Q: What does r2SCAN+rVV10//rev-vdW-DF2 give for the OH adsorbate layer on the Si termination of TiSi(210) (axis convention b < c < a) (surface cell area 0.97 nm²) (remark: not checked against measurements; at best metastable in rev-vdW-DF2)?
A: The mean formation energy per adsorbate (8.2 per nm², against H2O(g) and H2(g)) is -0.98 eV and the mean formation energy per adsorbate (10.3 per nm², against H2O(g) and H2(g)) is -0.96 eV.

Task: estimate the rev-vdW-DF2 result for an adlayer of CN on Co/Si-terminated CoSi(100) (1.17 nm² cell) (remark: not checked against measurements; at best metastable in rev-vdW-DF2; a forced packing, past saturation).
Answer: mean formation energy per adsorbate (13.7 per nm², against CH4(g), NH3(g) and H2(g)) 3.47 eV

Task: estimate the rev-vdW-DF2 result for an adlayer of TiCp on Si-terminated C54-TiSi2(111) (1.36 nm² cell) (remark: not checked against measurements).
Answer: mean formation energy per adsorbate (0.7 per nm², against Ti(s), CH4(g) and H2(g)) 3.11 eV, mean formation energy per adsorbate (1.5 per nm², against Ti(s), CH4(g) and H2(g)) 3.10 eV, mean formation energy per adsorbate (2.2 per nm², against Ti(s), CH4(g) and H2(g)) 3.18 eV, mean formation energy per adsorbate (2.9 per nm², against Ti(s), CH4(g) and H2(g)) 3.21 eV and mean formation energy per adsorbate (4.4 per nm², against Ti(s), CH4(g) and H2(g)) 4.13 eV

Task: estimate the r2SCAN+rVV10//rev-vdW-DF2 result for CH/NbSi2(10-12) adlayer system with Si termination (surface cell area 1.53 nm²) (remark: not checked against measurements).
Answer: mean formation energy per adsorbate (0.7 per nm², against CH4(g) and H2(g)) 0.79 eV, mean formation energy per adsorbate (2.0 per nm², against CH4(g) and H2(g)) 0.81 eV, mean formation energy per adsorbate (3.9 per nm², against CH4(g) and H2(g)) 1.06 eV and mean formation energy per adsorbate (5.9 per nm², against CH4(g) and H2(g)) 1.16 eV